{"compound": "Sn3Zn4Ba", "space_group": "P4/mmm", "method": "r²SCAN", "resistivity–mean free path product along the worst axis [×10⁻¹⁶ Ω m²]": 30.7}
{"compound": "ThLi2Rb2Se4", "space_group": "C2/m", "method": "r2SCAN+rVV10", "electron effective mass m* [m₀]": 0.91}